bare Mo(110), surface Mo atom (bonded to H and 10 Mo; level with the adsorbate-free surface's top heavy atom; one of 3 alike) beside the adsorbed product of the step OMe* → H2C=O* + H* (earlier: OMe is adsorbed alone), coverage 0.89 per nm²
functional: PBEsol ΔSCF on r2SCAN+rVV10 geometries
remark: the product may have lower forms
Mo 3d5/2 XPS peak position on a Fermi-referenced binding-energy scale calibrated with one measured line: 227.71 eV
Mo 3d5/2 core-level shift with respect to the substrate line: -0.19 eV